DFT results

BEEF-vdW predicts that orthorhombic Au3 Mn1 Ni6 Pd2 (Pmm2) (remark: doubtful: it includes the strain energy of another functional's geometry) has a mixing energy relative to MnPd5Ni6 and MnAu5Ni6 in the Pmm2 structure of -7.069 meV atom⁻¹.